Calculated properties

1. first transition state in the aqueous cleavage of the B-O bond of B(OH)2-OSi(OH)3 (a cluster model of borosilicate glass) by HF, 2 further explicit waters, etchant at 1 mol/L, associative path; at this point: B-F forms and H transfer: ωB97M-V/SMD//B3LYP-D4 B-O Wiberg bond order (bond to the leaving group) 0.87, intrinsic atomic orbital charge on the central B 0.94 e, intrinsic atomic orbital charge on the leaving O -0.88 e, B-F Wiberg bond order (forming bond) 0.30
2. second intermediate in the aqueous cleavage of the B-O bond of B(OH)F-OSi(OH)3 (a cluster model of borosilicate glass) by HF with H3PO4, 3 further explicit waters, etchant at 1 mol/L, its parts already together, associative path; at this point: adduct: ωB97M-V/SMD//B3LYP-D4 B-O Wiberg bond order (bond to the leaving group) 0.85, intrinsic atomic orbital charge on the central B 1.03 e, intrinsic atomic orbital charge on the leaving O -0.90 e
3. transition state in the aqueous cleavage of the B-O bond of B(OH)2-OSi(OH)3 (a cluster model of borosilicate glass) by water, no further explicit waters, etchant at 1 mol/L, direct path with no adduct; at this point: B-O forms, B-O breaks and H transfer: ωB97M-V/SMD//B3LYP-D4 B-O Wiberg bond order (bond to the leaving group) 0.24, intrinsic atomic orbital charge on the central B 0.94 e, intrinsic atomic orbital charge on the leaving O -1.09 e, B-O Wiberg bond order (forming bond) 0.84